First-principles data

When randomly distributed Ag_W substitutional defects in W [Im-3m] (12.0 per 100 lattice sites) is calculated with PBEsol, the shortest distance from Ag to the nearest Ag is 2.67 Å, the shortest distance from Ag to the nearest W is 2.72 Å and the shortest distance from W to the nearest W is 2.54 Å.